We ran r2SCAN molecular dynamics on one impact of a neutral 6.8 eV Xe atom on bare Pt(111) surface (projectile launched 30° from the normal, aimed to miss one top-layer platinum atom by 1.27 Å and another by 1.59 Å, 0 K substrate, depths taken from the highest host atom, negative above it) (remark: one trajectory, not a mean) and found that its kinetic energy of the substrate at t = 1.3 fs is 0.00 eV, its kinetic energy of the substrate at t = 24 fs is 0.00 eV, its kinetic energy of the substrate at t = 44.4 fs is 0.00 eV, its kinetic energy of the substrate at t = 65 fs is 0.00 eV, its kinetic energy of the substrate at t = 86.9 fs is 0.11 eV and its kinetic energy of the substrate at t = 103.1 fs is 0.97 eV.

We ran r2SCAN molecular dynamics on one impact of a neutral 8 eV He atom on bare W(100) surface (incident along the normal, on a line that passes 0.19 Å from W 1.5 Å below the top and 0.21 Å from W 4.7 Å below the top, slab at 0 K, depths below the host's highest atom, negative above it) (remark: one trajectory, not a mean) and found that its kinetic energy of the substrate at t = 87.5 fs is 0.17 eV.

We ran r2SCAN molecular dynamics on one impact of a neutral 5 eV H atom on clean Si(100)-p(2×2) with buckled dimers (normal incidence, aimed 0.1 Å from the topmost Si atom, impact parameters 0.10 Å to top-layer Si and 1.82 Å to Si lying 1.4 Å below the top, slab temperature 0 K, depth measured from the topmost host atom (negative above it)) (remark: one trajectory, not a mean) and found that its kinetic energy of the substrate at t = 0.3 fs is 0.00 eV, its kinetic energy of the substrate at t = 2.3 fs is 0.00 eV, its kinetic energy of the substrate at t = 4.1 fs is 0.00 eV, its kinetic energy of the substrate at t = 5.8 fs is 0.01 eV, its kinetic energy of the substrate at t = 6.9 fs is 0.22 eV and its kinetic energy of the substrate at t = 8.7 fs is 1.05 eV.

We ran r2SCAN molecular dynamics on one impact of a neutral 25 eV H atom on fluorinated monoclinic HfO2(-111) at a coverage of 18.3 F nm⁻² (normally incident, aimed 1.14 Å from F at height 1.0 Å and 1.30 Å from Hf at depth 0.5 Å, substrate temperature 0 K, depths relative to the highest substrate atom, negative above it) (remark: one trajectory, not a mean) and found that its kinetic energy of the substrate at t = 0.1 fs is 0.00 eV, its kinetic energy of the substrate at t = 1 fs is 0.00 eV, its kinetic energy of the substrate at t = 2 fs is 0.00 eV, its kinetic energy of the substrate at t = 2.9 fs is 0.00 eV, its kinetic energy of the substrate at t = 3.8 fs is 0.01 eV and its kinetic energy of the substrate at t = 4.8 fs is 0.03 eV.